Q: What does PBEsol give for GaIn3N3As (Pm, monoclinic) (-3.6% [100] uniaxial strain)?
A: The volume is 16.8 Å³ per atom.

Task: estimate the PBEsol result for MoTiSe4 (Imma, orthorhombic).
Answer: volume 20.0 Å³ per atom